Computed values

## Y₂Pt₃ZnGa₄ in P-4m2, No. 115
r2SCAN meta-GGA results
occupation n_4d per Y atom: 2.0
DOS-weighted average of E − E_F over occupied Y 4d states: -2.59 eV
occupation n_5d per Pt atom: 9.0
DOS-weighted average of E − E_F over occupied Pt 5d states: -3.73 eV
occupation n_3d per Zn atom: 9.9
DOS-weighted average of E − E_F over occupied Zn 3d states: -7.56 eV

## ZrH₂S in R3m, No. 160
r2SCAN shifted to the HSE06 gap results
ordinary index n_o at 589 nm (E ⊥ c): 2.85
c-axis refractive index at 589 nm: 3.52

## LaAu₂Al₃ in C2/m, No. 12
r2SCAN meta-GGA results
theoretical bandgap energy: 0.00 eV

## RbFeBr3 in P-1
r2SCAN+U+rVV10 results
average volume per atom: 32.1 Å3/atom

## Zn₂CoBr₆ in Ibam, No. 72
r2SCAN+U+rVV10 results
occupation n_3d per Zn atom: 10
normalized first moment of the occupied Zn 3d projected density of states about the VBM: -5.49 eV
occupation n_3d per Co atom: 7.3
normalized first moment of the occupied Co 3d projected density of states about the VBM: -3.08 eV
occupation n_4p per Br atom: 5.6
normalized first moment of the occupied Br 4p projected density of states about the VBM: -1.51 eV

## Ti₃Co₂Pd₂As₄ in Pm, No. 6
r2SCAN meta-GGA results
Ti 3d partial density of states at the Fermi level per eV per Ti atom: 0.88
Co 3d partial density of states at the Fermi level per eV per Co atom: 1.10
Pd 4d partial density of states at the Fermi level per eV per Pd atom: 0.19
As 4s partial density of states at the Fermi level per eV per As atom: 0.011
As 4p partial density of states at the Fermi level per eV per As atom: 0.17

## InP₂S₆ in R3, No. 146
r2SCAN+rVV10 results
ρλ along the worst axis: 184 ×10⁻¹⁶ Ω m²
degree of spin polarization of the current: -77 %

## TiNb₁₄Ir in Cmmm, No. 65
r2SCAN meta-GGA results
Ti 3d partial density of states at the Fermi level per eV per Ti atom: 1.70
Nb 4d partial density of states at the Fermi level per eV per Nb atom: 1.00
Ir 5d partial density of states at the Fermi level per eV per Ir atom: 0.32

## Ba₂AmZrO₆ in P4/mmm, No. 123
r2SCAN shifted to the HSE06 gap results
static index of refraction (electronic only): 2.05
optical dielectric constant: 4.18
refractive index n (λ = 589 nm): 2.09
long-wavelength refractive-index anisotropy: 0.071
589 nm birefringence: 0.082
photon energy hν at the 1 per micron onset of direct absorption: 3.34 eV

## LaRh2Sb2 in P4/nmm
r2SCAN meta-GGA results
ρλ along the worst axis: 38.3 ×10⁻¹⁶ Ω m²

## Ni₅PdS₈ in F-43m, No. 216
r2SCAN meta-GGA results
incompressibility: 109 GPa

## Y2RhSnSi in C2/m
r2SCAN meta-GGA results
avg. Bader charge (Y): 1.61 e
avg. Bader charge (Rh): -1.27 e
avg. Bader charge (Sn): -1.52 e
avg. Bader charge (Si): -0.43 e

## YAlB4 in Cmmm
r2SCAN meta-GGA results
ρλ along the worst axis: 42.7 ×10⁻¹⁶ Ω m²

## BiAlO₃ in Pnma, No. 62
r2SCAN meta-GGA results
occupation n_2p per O atom: 5.1
normalized first moment of the occupied O 2p projected density of states about the VBM: -3.08 eV

## SrBiAs in Cmcm
r2SCAN+rVV10 results
Fermi-level density of states g(E_F) in the presence of SOC: 0.42 per eV per atom

## C₁₂H₈CuN₆O₇ in C2/c, No. 15
r2SCAN+rVV10 results
density of states effective mass for electrons: 14 m_0
effective density of states at the conduction band edge at 300 K: 1.4e+21 cm^-3
separation between the lowest conduction band and the next one of the same spin: 0.00 eV
spin splitting between the conduction band edges: 0.61 eV
density of states effective mass of holes: 14 m_0
effective valence band density of states (300 K): 1.3e+21 cm^-3

## Y₂CoPt₃Ga₄ in P-4m2, No. 115
r2SCAN meta-GGA results
Y 4d partial density of states at the Fermi level per eV per Y atom: 0.75
Co 3d partial density of states at the Fermi level per eV per Co atom: 0.83
Pt 5d partial density of states at the Fermi level per eV per Pt atom: 0.28
Ga 4s partial density of states at the Fermi level per eV per Ga atom: 0.048
Ga 4p partial density of states at the Fermi level per eV per Ga atom: 0.50

## Cr₆RuSi in Pm-3, No. 200, 99Ru Mössbauer parameters
r2SCAN meta-GGA results
Ru Mössbauer shift δ (w.r.t. Ru metal): 0.23 mm/s
ruthenium nuclear quadrupole coupling e²Qq: 0.43 mm/s
EFG V_zz (Ru): 5.54 ×10²¹ V/m²
electric field gradient asymmetry η at the ruthenium nucleus: 0.00

## Ca₄Pd₃ in R-3m, No. 166
r2SCAN meta-GGA results
ΔH_f: -0.60 eV atom⁻¹

## Sc₆BiAs₂Se₃ in C2/m, No. 12
r2SCAN meta-GGA results
avg. Bader charge (Sc): 1.62 e
avg. Bader charge (Bi): -1.50 e
avg. Bader charge (As): -1.87 e
avg. Bader charge (Se): -1.49 e

## Ti₂NiB₂ in P4/mbm, No. 127
r2SCAN meta-GGA results
average volume per atom: 10.3 Å3/atom

## Ba₃GaS₄Br in Pnma, No. 62
r2SCAN+rVV10 results
m_e*[001]: 0.63 m_0
m_e* along b: 0.66 m_0
effective mass of electrons along the crystallographic a axis: 0.70 m_0

## LaZnGaAl₂ in I-4m2, No. 119
r2SCAN meta-GGA results
unscreened plasma frequency: 3.60 eV
√⟨v_F²⟩: 6.77 ×10⁵ m/s
ρ_0λ product: 27.7 ×10⁻¹⁶ Ω m²
ω_p,min: 2.67 eV
maximum plasma frequency: 3.99 eV
best-axis ρλ: 23.8 ×10⁻¹⁶ Ω m²

## Ba₂IrZn in R3m, No. 160
r2SCAN+rVV10 results
remark: metallic, and in good metals electrons carry most of the heat
ratio of bulk modulus to shear modulus: 3.50
speed of sound (longitudinal): 2.22 km s⁻¹
transverse sound velocity: 1.01 km s⁻¹
average acoustic velocity: 1.14 km s⁻¹
Debye temperature (Θ_D): 103 K
minimum lattice thermal conductivity: 0.22 W m-1 K-1